First-principles data

praseodymium gallate in Pnma; r²SCAN+rVV10; density 7.42 g/cm³; energy above competing phases -33 meV/atom [experimental value: density = 7.399 g/cm³ (perovskite, from unit-cell volume)]
MnGa11Se30 in P1; r²SCAN+rVV10; density 5.02 g/cm³; energy above competing phases 38 meV/atom; cohesive energy 3.27 eV/atom
Ca16InV15O48 in P-1; r²SCAN+U; density 4.36 g/cm³; energy above competing phases 13 meV/atom
Ni5P in C2/m; DFT (r2SCAN); density 8.56 g/cm³; energy above competing phases 61 meV/atom; cohesive energy 4.67 eV/atom; states at Fermi level 0.91 per eV per atom
ThRhSb in F-43m; DFT (r2SCAN); density 10.07 g/cm³; energy above competing phases -118 meV/atom; cohesive energy 5.82 eV/atom
NaNb6Se8 in P-3; DFT (r2SCAN); density 6.53 g/cm³; energy above competing phases 11 meV/atom; cohesive energy 5.03 eV/atom; states at Fermi level 0.16 per eV per atom
Ho6CoSb2 in P-62m; DFT (r2SCAN); density 9.08 g/cm³; energy above competing phases 24 meV/atom; states at Fermi level 0.52 per eV per atom
Y2Sc3Rh2 in C2/m; DFT (PBEsol); density 5.59 g/cm³; energy above competing phases 21 meV/atom; states at Fermi level 1.25 per eV per atom
MoMn8Ni9Al18 in C2/m; DFT (r2SCAN); density 5.57 g/cm³; energy above competing phases 18 meV/atom; cohesive energy 4.32 eV/atom; states at Fermi level 0.41 per eV per atom
Zn2Mn3O8 in P6_3mc; DFT (r2SCAN); density 5.34 g/cm³; cohesive energy 4.63 eV/atom [experimental value: Zn2Mn3O8 (ordered spinel): density = 5.06 g/cm³ (X-ray density)]
2H-tantalum disulfide in P6_3/mmc; r²SCAN+rVV10; density 6.89 g/cm³; energy above competing phases -11 meV/atom; states at Fermi level 0.48 per eV per atom [experimental value: density = 6.86 g/cm³ (hexagonal)]
HfVIr in Cmcm; DFT (r2SCAN); density 14.46 g/cm³; energy above competing phases -8 meV/atom; cohesive energy 6.85 eV/atom; states at Fermi level 0.67 per eV per atom
Hg3In in C222; r²SCAN+rVV10; density 11.98 g/cm³; energy above competing phases 16 meV/atom; cohesive energy 1.22 eV/atom; states at Fermi level 0.32 per eV per atom
Li2Mg2Si4O11 in P-1; DFT (r2SCAN); density 2.86 g/cm³; energy above competing phases 13 meV/atom; cohesive energy 5.92 eV/atom
Hf2Ta2C3F in R3m, no spin; DFT (r2SCAN); density 11.41 g/cm³; cohesive energy 7.65 eV/atom; states at Fermi level 0.814 per eV per atom
Mg2TiO2(BO3) in Pbam; r²SCAN+U; density 3.54 g/cm³; energy above competing phases -25 meV/atom